crystal  case  functional  remark  harmonic wavenumber (intensity-weighted mean) [cm-1]
α-cristobalite SiO2(101) with 4.9 single silanols per nm²  band of the Si-O stretch of OH bonded to Mg and Si (3 modes per cell) at the reacting site after the step Mg-O-H* + HfCl4 → Mg-O-HfCl3* + HCl (earlier: MgCp2 binds at O-H and loses Cp as CpH, then H2O replaces the grafted group's Cp with OH, releasing CpH), 1.6 nm² cell  DFT (PBEsol)  such values missed their lab check in r2SCAN+rVV10; the product may have lower forms  881